DFT results

Within rev-vdW-DF2 on r2SCAN+rVV10 geometries, one Pb atom on free-standing graphene with a single C vacancy (remark: the same calculation in r2SCAN+rVV10 missed its lab check) is found to have a binding energy at the most stable site, relative to the free atom (positive = bound) of 3.65 eV, an energy at the penetration transition state, referenced to the free atom of 2.30 eV, a lowest-energy-site energy with respect to an adatom on the pristine monolayer of -3.18 eV and an E_TS for penetration vs. adatom on the pristine sheet of 2.77 eV.
Within transition-state theory on rev-vdW-DF2//r2SCAN+rVV10, the etch step *WO + *Cl → WOCl(g) (the W is an adatom, and takes Cl from the terrace) on W(110) with a terrace Cl density of 3.5 per nm² (1.13 nm² surface cell) (remark: not checked against measurements; the products lie above the transition state) is found to have a decimal logarithm of the rate constant for surmounting the barrier (s⁻¹) at T = 25 °C of 4.4, a decimal logarithm of the rate constant for surmounting the barrier (s⁻¹) at T = 250 °C of 8.0 and a decimal logarithm of the rate constant for surmounting the barrier (s⁻¹) at T = 600 °C of 10.0.
A C atom (bonded to 3 H and N; one of 9 alike) of intact adsorbed Ta(NMe2)5 on clean Rh(111) (adsorbate coverage of 1.01 per nm²) was studied in r2SCAN ΔSCF on r2SCAN+rVV10 geometries (remark: its lab check passed, but had no case like this; at best metastable, as a reacted form is lower; the hole is probably overscreened in this small cell; a charge-transfer final state, so the main line may lie higher), where its C 1s XPS peak position on a Fermi-referenced binding-energy scale calibrated with one measured line equals 285.68 eV.
Within r2SCAN with half a core hole, an O atom (of a hydroxyl; neighbours Ga at 1.88 Å (which has 4 O), Zn at 2.06 Å (5 O); H at 0.992 Å; 0.99 Å from the defect) at interstitial H (charge +1; as a hydroxyl; nearest metals Zn at 2.3 Å, Ga at 2.4 Å, Zn at 2.8 Å, In at 3.0 Å and Ga at 3.1 Å) in am-InGaZnO4 (convolved with a 1 eV broadening function, energies calibrated on the observed peak of ZnO) (remark: such values missed their lab check; a learned potential made the glass; the structure isn't a minimum in HSE06; includes a lasting rearrangement of the glass) is found to have an O K-edge absorption onset at a cross section of 0.25 Mb of 534.02 eV, an O K-edge XAS centroid (528–548 eV) of 540.07 eV, a position of the 1st of 3 absorption peaks at the O K edge of 535.3 eV, an O K-edge photoabsorption peak location (no. 2 of 3) of 537.6 eV and an O K-edge XAS peak energy E_peak (3rd of 3) of 540.4 eV.
The reaction Si-O + H2O → Si-OH + H-O of one molecule with one Si-O bond in densified form of amorphous SiO2 (for one 1.62 Å Si–O bond chosen for its low-energy transition state, attacked Si coordinated by 4 O, leaving O by 2 Si, Si–O–Si angle 138°) was studied in r2SCAN on r2SCAN+rVV10 geometries (remark: not checked against measurements; the glass is a bond-switching model), where its encounter complex energy relative to the infinitely separated molecule and glass equals -0.28 eV.
substitutional Al at the Si site 5.1 Å below the Si/Ti-terminated Ti5Si3(0001) surface was studied in BEEF-vdW on rescaled rev-vdW-DF2 geometries (remark: the same calculation in rev-vdW-DF2 missed its lab check on pure metals), where its Al_Si defect formation energy with chemical potentials from solid Al and solid Si equals 1.32 eV.
Within r2SCAN+rVV10, tetragonal (P42/nmc) HfO2 with Y on 12.5% of the cation sites, Si on 6.25% of the cation sites and compensating vacancies on 3.12% of the O sites (stress-free, one quasi-random Hf26Y4Si2O62 cell) is found to have an effective coordination number of O of 3.1 and a mean bond length around O of 2.082 Å.
An O atom (bonded to 1 In, 1 Ga and 1 Zn; 3.76 Å from the defect) at an O vacancy holding two H (charge +2; as one H on metal and a hydroxyl; the missing O was bonded to 4 In; nearest metals In at 2.1 Å, In at 2.3 Å, In at 2.6 Å, In at 2.6 Å and In at 3.3 Å) in amorphous In-Ga-Zn oxide (In:Ga:Zn = 4:2:3) was studied in HSE06 on r2SCAN geometries (remark: such values missed their lab check; a learned potential made the glass; the sign means little, as η is near 1), where its ¹⁷O quadrupolar coupling constant C_Q equals 4.45 MHz.
F_O in o-hafnia (Pca2_1) (O site surrounded by 3 Hf atoms averaging 2.10 Å away, m_tot(q = +1) = 0 μB, m_tot(q = 0) = 1 μB) was studied in r2SCAN + one-dimensional multiphonon theory with HSE06 coupling (remark: one charge is never the lowest (negative U); from an extrapolated curve; near or past the s-wave limit, so it only shows fast capture; such values missed their lab check badly, and real capture can be far faster), where its electron trapping cross-section at 300 K, direct multiphonon mechanism, trap charge +1 before capture equals 2.7e-15 cm².
the first intermediate on the reaction path for Ge–Si cleavage by OH⁻(aq) in SiGe modeled as the Ge(GeH3)2(OH)-SiH3 cluster (3 further explicit waters, etchant at 1 mol/L, associative path; at this point: adduct) was studied in B3LYP-D4/C-PCM, where its Ge–Si distance to the leaving group equals 2.387 Å.
Within ωB97M-V//r2SCAN+rVV10, CO adsorbed on a-Si2N2O (1.7 NH2 nm⁻², 3.4 OH nm⁻², 3.4 NH nm⁻²) (coverage 0.85 per nm², reacted: CH2NO (with NH2 from the surface, on Si)) (remark: not checked against measurements; one small patch, and a learned potential made the glass; the surface is metastable, as it has a lower form; other products may be lower) is found to have an energy of reactive adsorption from the gas phase, negative for exothermic adsorption of 0.00 eV.
Within HSE, P_O in C-type scandia (remark: a further charge may be stable; not checked against measurements) is found to have a highest stable charge q of 5 e and a lower end of the stable charge-state range of -1 e.
Within transition-state theory on optB88-vdW//r2SCAN+rVV10, the reaction Mo(CO)6 → Mo(CO)5* + CO* at a full inhibitor layer of acetylacetone (enol) (bound by Hacac → C5H7O2* + ½ H2; 3.3 per nm²) on bare Mo(110) (1.54 nm² cell, gas at 10 Pa) (remark: not checked against measurements; from a constrained structure, not a true saddle; with estimated vibrations) is found to have an activation energy for reaction out of the adsorbed state from the Arrhenius equation at 250 °C of 1.19 eV, a log10[k(250 °C)/s⁻¹] for the adsorbed precursor state reacting of -2.5, a log10(k_−1/s⁻¹) for the reverse step at 250 °C of 8.4 and a log10 of the site-normalized forward reaction rate in s⁻¹ at 250 °C, treating the reaction as irreversible of -10.4.
Within GGA-PBEsol, the band of the antisymmetric C-H stretch of CH3 bonded to C (6 modes per cell) at the reacting site after the step Si-H* + Hf(NEtMe)4 → Si-Hf(NEtMe)3* + HNEtMe on Si(100)-(2×1), with one H on each dimer atom (1.2 nm² cell) (remark: the product may have lower forms) is found to have a mean length of the bonds involved in the stretch of 1.103 Å.
Within GGA-PBEsol, a TiN(001)/a-Ta2O5/TiN(001) stack with 5.2 additional O atoms per nm² (at interface 2) (remark: one small model of the interface; the same calculation in HSE06 failed its lab check) is found to have a SBH for electrons at the metal/oxide contact of 1.45 eV.
A Zn atom (bonded to 4 O at 1.91 to 2.09 Å) in a-InZnO (In:Zn = 1:1) (sample 4, generated by quenching, no defect introduced) was studied in r²SCAN (remark: such values missed their lab check; a learned potential made the glass), where its electric quadrupole interaction constant C_Q(⁶⁷Zn) equals 16.4 MHz and its asymmetry parameter η of the electric field gradient tensor equals 0.33.